Calculated properties

Q: What does SevenNet-l3i5 (machine-learned potential) give for Te at the As position in AgAsIn2S2 in #119 (substituted fraction x = 1/5)?
A: The substitution energy E_sub is 0.20 eV.

Q: What does r²SCAN give for Al at the Mg position in Ca-Mg-Cu compound Ca2MgCu2 in #164 (substituted fraction x = 1/6)?
A: The substitution energy E_sub is -0.79 eV.

Task: estimate the r²SCAN+rVV10 result for Al at the Ni position (site 1 of 2) in α-nickel molybdate in #12 (substituted fraction x = 1/4).
Answer: substitution energy E_sub -3.73 eV

Q: What does r²SCAN+D4 give for Au at the Zn position (site 2 of 2) in cadmium mercury zinc sulfide CdHg3Zn2S6 in #156 (substituted fraction x = 1/6)?
A: The substitution energy E_sub is 2.63 eV.